RPBE on r²SCAN+rVV10 geometries gives a shorted metal-ferroelectric-metal structure of Pca2_1 Hf0.5Zr0.5O2(001) with W(110) as top and bottom electrodes (thickness 8 cation planes, ordered alloy, bcc W electrodes strained onto the film, abrupt single-domain, P with respect to cubic fluorite, top interface with its first electrode layer replaced by Nb, P directed toward the top) (remark: the same calculation in HSE06 missed its lab check) an electron barrier (interface that the polarization points away from) of 1.27 eV, an electron barrier (interface that the polarization points toward) of 1.06 eV, a hole barrier (interface that the polarization points away from) of 2.89 eV and a hole barrier (interface that the polarization points toward) of 3.11 eV. r²SCAN+rVV10 predicts that a shorted metal-ferroelectric-metal structure of Pca2_1 HfO2(001) with W(110) as top and bottom electrodes (8 cation planes thick, bcc W strained to fit the film, abrupt single-domain model, polarization counted from cubic fluorite, with 1 O removed for each outermost cation at its top interface, polarized away from the top interface) (remark: the same calculation in HSE06 missed its lab check) has an electron barrier (interface that the polarization points away from) of 1.72 eV, an electron barrier (interface that the polarization points toward) of 2.38 eV, a hole barrier (interface that the polarization points away from) of 3.28 eV and a hole barrier (interface that the polarization points toward) of 2.63 eV. PBEsol on r²SCAN+rVV10 geometries gives a ferroelectric o-phase (Pca21) Hf0.5Zr0.5O2 (001) layer between two grounded Ta-terminated TaN (111) contacts (ordered-alloy film of 8 cation layers, rocksalt TaN strained to the film lattice, monodomain with sharp interfaces, P relative to cubic fluorite, 1/2 H added per outermost cation at the top interface, P directed toward the top electrode) (remark: the same calculation in HSE06 missed its lab check; an electrode reconstructed) an electron barrier (interface that the polarization points away from) of 0.84 eV, an electron barrier (interface that the polarization points toward) of 0.87 eV, a hole barrier (interface that the polarization points away from) of 3.23 eV and a hole barrier (interface that the polarization points toward) of 3.20 eV. PBEsol on r²SCAN+rVV10 geometries predicts that a tetragonal BaTiO3(001) thin film (space group P4mm) with platinum (001) top and bottom electrodes shorted together (17 cation planes thick, ending in TiO2, fcc Pt strained to fit the film, abrupt single-domain model, with Nb in place of all the outermost cations at its top interface, polarized toward the top interface, reached by spontaneous reversal from the opposite polarity) (remark: the same calculation in HSE06 missed its lab check) has an electron barrier (interface that the polarization points away from) of 0.31 eV, an electron barrier (interface that the polarization points toward) of 0.49 eV, a hole barrier (interface that the polarization points away from) of 1.53 eV and a hole barrier (interface that the polarization points toward) of 1.34 eV.